Ba3ZnAs2O (P4/mmm) by B1WC -> theoretical minimum direct energy gap 1.197 eV
PoSe2 (R-3m), +1% uniaxial strain parallel to [1-100] by DFT-HSE06 -> theoretical minimum direct energy gap 0.791 eV
Rb3SeO4F (I4/mcm), in the unit cell of K3SeO4F by DFT-r2SCAN -> theoretical minimum direct energy gap 5.201 eV
Rb3SbBr6 (Fm-3m) by WC -> theoretical minimum direct energy gap 2.774 eV
Cu2SiSe3 (Cc), -1.6% biaxial strain in the (010) plane by N12-SX -> theoretical minimum direct energy gap 1.581 eV
AgAuSnO2 (C2/c) by mBJ -> theoretical minimum direct energy gap 1.307 eV
Bi2O2Te (I4/mmm), +0.5% uniaxial strain parallel to [110] by MN12-SX -> theoretical minimum direct energy gap 1.711 eV
AgZnNbO4 (I-4), biaxially strained by +1.5% in the (001) plane, cell otherwise fixed by GLLB-SC -> theoretical minimum direct energy gap 5.010 eV